Simulation summary

[HSE06-D3(BJ)//r2SCAN+rVV10] fluorinated (-111) facet of m-HfO2 carrying 18.3 F per square nanometre, ligand transfer F* + In(CH3)3 → CH3* + InF(CH3)2, which hands CH3 to a top Hf atom (originally bonded to 5 F and 3 O), 1.31 nm² surface cell (remark: not checked against measurements; the starting site has a lower form; the surface is metastable, as it has a lower form): energy of the most stable bound state found, relative to the separated reactants = -1.60 eV, reaction energy from the most stable bound state found to the separated products = 2.59 eV
[ωB97M-V//r2SCAN+rVV10] (01-12) surface of InF3, ligand transfer F* + Al(C2H5)3 → C2H5* + AlF(C2H5)2, which hands C2H5 to a top In atom (originally bonded to 6 F), 1.17 nm² surface cell (remark: not checked against measurements): energy of the most stable bound state found, relative to the separated reactants = -3.17 eV, reaction energy from the most stable bound state found to the separated products = 2.60 eV
[r2SCAN+rVV10] fluorinated β-Ga2O3(010) with 11.6×10¹⁴ F/cm², ligand transfer F* + SiBr(CH3)3 → Br* + SiF(CH3)3, which hands Br to a top Ga atom (originally bonded to 3 F and 2 O), 1.37 nm² surface cell (remark: not checked against measurements; the surface is metastable, as it has a lower form): energy of the most stable bound state found, relative to the separated reactants = -2.20 eV
[ωB97M-V//r2SCAN+rVV10] ZnF2(110), ligand transfer F* + BBr3 → Br* + BFBr2, which hands Br to a top Zn atom (originally bonded to 5 F), 1.65 nm² cell (remark: not checked against measurements): energy of the most stable bound state found, relative to the separated reactants = -2.13 eV
[HSE06-D3(BJ)//r2SCAN+rVV10] (100) surface of HfF4, ligand transfer F* + TiCl4 → Cl* + TiFCl3, which hands Cl to a top Hf atom (originally bonded to 6 F; already with 1 Cl in place of as many F), 1.52 nm² surface cell (remark: not checked against measurements): energy of the most stable bound state found, relative to the separated reactants = -0.80 eV, reaction energy from the most stable bound state found to the separated products = 1.05 eV